In experiments on RuO2 (P42/mnm), a = 4.51, c = 3.11 Å (tetragonal) and the density is 6.97 g/cm³ (rutile). With DFT-PBEsol, we obtain for RuO2 (space group P42/mnm) a lattice constant a of 4.466 Å, a lattice constant c of 3.092 Å, a density of 7.166 g/cm³, a mean distance to the nearest neighbour of 1.933 Å, a shortest distance from O to its first shell of neighbours of 1.933 Å and a longest distance from O to its first shell of neighbours of 1.972 Å.
With DFT (r2SCAN), we obtain for HfTi3Al2C2 (space group P3m1) a lowest optical phonon at the zone centre (negative if imaginary) of 81.89 cm⁻¹.
Measurements on SrO (Fm-3m) find a longitudinal speed of sound of 5.674 km/s (rock salt, single crystal, 300 K, Hill average from single-crystal constants, ultrasonic pulse), a transverse speed of sound of 3.49 km/s (240 K, Hill average of single-crystal elastic constants) and a Debye temperature of 446 K (rock salt, calorimetric, from very high temperature heat capacity). Calculations on rock-salt SrO (space group Fm-3m) with DFT-PBEsol yield a longitudinal speed of sound in a polycrystal of 5.827 km/s, a transverse speed of sound in a polycrystal of 3.415 km/s and an elastic Debye temperature of 440.1 K.
Calculations on MgGeP2 (space group I-42d) with DFT-PBEsol yield a shear modulus (Hill average) of 30.32 GPa, a Young's modulus (Hill average) of 79.30 GPa, an elastic constant C11 of 106.1 GPa, an elastic constant C12 of 51.40 GPa and an elastic constant C13 of 57.70 GPa.